DFT results

r²SCAN+rVV10 run on Bi2O3(−101) (bismite structure)–Ag(111) interface finished: interfacial spacing d = 2.33 angstrom